According to ωB97M-V/SMD//B3LYP-D4, aqueous Si–N bond cleavage in SiF₃-NHSi(NH₂)₃ (Si3N4 cluster model) by H2O with the assistance of H₃PO₄ (microsolvated by 3 extra waters, 1 mol/L etchant, associative route) (remark: this method missed its lab check) has a Gibbs free energy change for forming the third intermediate (adduct) from the isolated reactants at 25 °C of -27.2 kJ mol⁻¹, a G_rel of the 4th TS (Si–N bond-breaking step, 25 °C, separated reactants as reference) of -23.5 kJ mol⁻¹ and a relative free energy of the product complex (PC) at 25 °C, with the sum of the isolated reactants set to zero of -53.8 kJ mol⁻¹.
At the ωB97M-V/C-PCM//B3LYP-D4 level, the aqueous cleavage of the Si-N bond of SiF3-N(CH3)2 (a cluster model of SiCN) by HF2⁻ (3 further explicit waters, etchant at 1 mol/L, associative path) (remark: this method missed its lab check) shows a Gibbs free energy change for forming the third intermediate (adduct) from the isolated reactants at 25 °C of -103.9 kJ mol⁻¹, a G_rel of the 4th TS (Si–N bond-breaking step, 25 °C, separated reactants as reference) of -53.1 kJ mol⁻¹ and a relative free energy of the product complex (PC) at 25 °C, with the sum of the isolated reactants set to zero of -121.1 kJ mol⁻¹.
According to ωB97M-V/C-PCM//B3LYP-D4, the aqueous cleavage of the Si-O bond of SiF3-OGa(OH)2(H2O) (a cluster model of a silicate of Ga) by F⁻ (3 further explicit waters, etchant at 1 mol/L, associative path) (remark: this method missed its lab check; includes the metal's uptake of water; the metal may hold too few waters; forms with a further bridge, which can be much lower, were left out) has a Gibbs free energy change for forming the third intermediate (adduct) from the isolated reactants at 25 °C of -57.8 kJ mol⁻¹, a relative Gibbs energy of TS4 (hydrogen transfer, 25 °C, separated reactants taken as zero) of -39.6 kJ mol⁻¹, a ΔG_IM4 relative to the sum of the isolated reactants (adduct, T = 25 °C) of -41.8 kJ mol⁻¹, a Gibbs free energy of the fifth transition state (Si–O bond cleavage) relative to the separated reactants at 25 °C of -20.8 kJ mol⁻¹ and a relative free energy of the product complex (PC) at 25 °C, with the sum of the isolated reactants set to zero of -31.3 kJ mol⁻¹.
At the r2SCAN-D4/SMD//B3LYP-D4 level, the aqueous-phase F⁻ attack that cleaves the Si–N bond of the SiN_x model cluster SiF₃-NHSiH₃ (microsolvated by 4 extra waters, 1 mol/L etchant, associative route) (remark: this method missed its lab check) shows a Gibbs free energy change for forming the third intermediate (adduct) from the isolated reactants at 25 °C of -57.4 kJ mol⁻¹, a G_rel of the 4th TS (Si–N bond-breaking step, 25 °C, separated reactants as reference) of -38.8 kJ mol⁻¹ and a relative free energy of the product complex (PC) at 25 °C, with the sum of the isolated reactants set to zero of -55.8 kJ mol⁻¹.
At the PBE0-D3(BJ)/SMD//B3LYP-D4 level, the silicon nitride wet-etch step in which H2O cleaves the Si-N bond of the model cluster SiF₃-N(SiH₃)₂ in aqueous solution (in neat water with 2 additional explicit waters, associative route) (remark: this method missed its lab check) shows a Gibbs free energy change for forming the third intermediate (adduct) from the isolated reactants at 25 °C of 13.6 kJ mol⁻¹, a Gibbs energy ΔG of the 2-fold H-transfer transition state TS4 referenced to the separate reactants at 25 °C of 33.2 kJ mol⁻¹, a ΔG_IM4 relative to the sum of the isolated reactants (adduct, T = 25 °C) of 8.2 kJ mol⁻¹, a Gibbs free energy of the fifth transition state (Si–N bond cleavage) relative to the separated reactants at 25 °C of 13.3 kJ mol⁻¹ and a relative free energy of the product complex (PC) at 25 °C, with the sum of the isolated reactants set to zero of -16.4 kJ mol⁻¹.
At the r2SCAN-D4/SMD//B3LYP-D4 level, the aqueous cleavage of the Si-O bond of SiF3-OAl(OH)2(H2O) (a cluster model of a silicate of Al) by H3PO4 (3 further explicit waters, etchant at 1 mol/L, associative path) (remark: this method missed its lab check; includes the metal's uptake of water; the metal may hold too few waters; forms with a further bridge, which can be much lower, were left out) shows a Gibbs free energy change for forming the third intermediate (adduct) from the isolated reactants at 25 °C of -30.1 kJ mol⁻¹, a relative Gibbs energy of TS4 (hydrogen transfer, 25 °C, separated reactants taken as zero) of -8.9 kJ mol⁻¹, a ΔG_IM4 relative to the sum of the isolated reactants (adduct, T = 25 °C) of -28.9 kJ mol⁻¹, a ΔG_TS5 vs. separate reactants (Si-O breaking, H transfer, 25 °C) of 3.3 kJ mol⁻¹ and a relative free energy of the product complex (PC) at 25 °C, with the sum of the isolated reactants set to zero of -22.1 kJ mol⁻¹.
At the PBE0-D3(BJ)/SMD//B3LYP-D4 level, bond-breaking attack by aqueous F⁻ on the Si–O bond of the Zr-silicate model cluster SiF₃–OZr(OH)₃ (microsolvated by 3 extra waters, 1 mol/L etchant, associative route) (remark: this method missed its lab check; includes the metal's uptake of water; the metal may hold too few waters; forms with a further bridge, which can be much lower, were left out) shows a Gibbs free energy change for forming the third intermediate (adduct) from the isolated reactants at 25 °C of -38.1 kJ mol⁻¹, a G_rel of the 4th TS (Si–O bond-breaking step, 25 °C, separated reactants as reference) of 0.7 kJ mol⁻¹ and a relative free energy of the product complex (PC) at 25 °C, with the sum of the isolated reactants set to zero of -20.6 kJ mol⁻¹.
At the PBE0-D3(BJ)/SMD//B3LYP-D4 level, the attack of HF(aq) that breaks the Si–N bond of SiF₃-N(SiH₃)₂ (a cluster representing silicon nitride) (microsolvated by 2 extra waters, 1 mol/L etchant, associative route) (remark: this method missed its lab check) shows a Gibbs free energy change for forming the third intermediate (adduct) from the isolated reactants at 25 °C of -14.1 kJ mol⁻¹ and a relative free energy of the product complex (PC) at 25 °C, with the sum of the isolated reactants set to zero of -24.1 kJ mol⁻¹.
According to LC-ωPBE-D3(BJ)/SMD//B3LYP-D4, the aqueous cleavage of the Si-P bond of SiF3-PH2 (a cluster model of phosphorus-doped silicon) by HF (microsolvated by 3 extra waters, 1 mol/L etchant, associative route) (remark: this method missed its lab check) has a Gibbs free energy change for forming the third intermediate (adduct) from the isolated reactants at 25 °C of -72.3 kJ mol⁻¹, a ΔG(separated reactants → TS4) at 25 °C (H transfer with Si–P bond breaking) of -46.7 kJ mol⁻¹ and a relative free energy of the product complex (PC) at 25 °C, with the sum of the isolated reactants set to zero of -82.9 kJ mol⁻¹.
According to ωB97M-V/C-PCM//B3LYP-D4, wet-etch hydrolysis of the Si-O bond of Si(CF₃)(OH)₂-OSiH₃ by water with H₃PO₄ as helper (cluster stand-in for a low-k film or silane monolayer) (microsolvated by 3 extra waters, 1 mol/L etchant, associative route) (remark: this method missed its lab check) has a Gibbs free energy change for forming the third intermediate (adduct) from the isolated reactants at 25 °C of 50.9 kJ mol⁻¹, a G_rel of the 4th TS (Si–O bond-breaking step, 25 °C, separated reactants as reference) of 50.6 kJ mol⁻¹ and a relative free energy of the product complex (PC) at 25 °C, with the sum of the isolated reactants set to zero of 30.4 kJ mol⁻¹.
According to ωB97M-V/SMD//B3LYP-D4, the aqueous cleavage of the Zr-O bond of Zr(OH)F2-OZr(OH)3 (a cluster model of ZrO2) by H3PO4 (3 further explicit waters, etchant at 1 mol/L, a path on which the metal first binds the new group) (remark: this method missed its lab check; includes the metal's uptake of water; the metal may hold too few waters; forms with a further bridge, which can be much lower, were left out) has a relative Gibbs energy of IM3 (bond unbroken, new non-aqua ligand on the metal center, separated reactants = 0, 25 °C) of -145.2 kJ mol⁻¹, a G_rel of the 4th TS (Zr–O bond-breaking step, 25 °C, separated reactants as reference) of -100.5 kJ mol⁻¹ and a relative free energy of the product complex (PC) at 25 °C, with the sum of the isolated reactants set to zero of -114.1 kJ mol⁻¹.